First-principles data

Crystal; System; Theory; Remark; ΔE_seg for the lowest-energy segregation site, bulk RuAl substitutional reference (negative = attractive) [eV]
tungsten atom replacing ruthenium at the Σ3 [1-10](111) symmetric tilt grain boundary in RuAl of CsCl type; 0.62 nm² per solute atom; r²SCAN; not checked against measurements; -0.80
S substituting for Al at the RuAl(110)/Si-terminated 3C-SiC(111) coincidence interface; one solute atom per 1.64 nm², with SiC strained 0.8% and -1.3% to fit a 13:20 surface-cell match at 16.1° rotation; RPBE; "not checked against measurements; an idealized interface, with no sites tried inside the SiC"; -0.98
Cl substituting for Ru at the metastable form of the coincidence interface of RuAl(110) with O-terminated α-quartz SiO2(0001); one solute atom per 1.26 nm², matched at 10:6 surface cells, rotated by 0°, SiO2 strained by 1.1% and -1%; RPBE; "not checked against measurements; an idealized interface, with no sites tried inside the SiO2; the partner has distorted; the clean interface may be only metastable; a lower, rearranged form isn't counted; the host has moments that may be an artifact; the interface was relaxed in a higher electronic state; the solute relaxes over 1 Å off that site"; -4.42
S substituting for Ru at the coincidence interface of RuAl(110) with Ta-terminated WC-type TaN(0001); one solute atom per 1.51 nm², with TaN strained 1.6% and -0.5% to fit a 6:10 surface-cell match at 24.7° rotation; RPBE; "not checked against measurements; an idealized interface, with no sites tried inside the TaN; the solute relaxes over 1 Å off that site"; -1.36
Cl substituting for Ru at the coincidence interface of RuAl(110) with Ti(0001); one solute atom per 1.26 nm², matched at 10:18 surface cells, rotated by 5.3°, Ti strained by -2.2% and -4.2%; r²SCAN; "not checked against measurements; an idealized interface, with no sites tried inside the Ti; a lower structure may exist; a lower, rearranged form isn't counted"; -1.28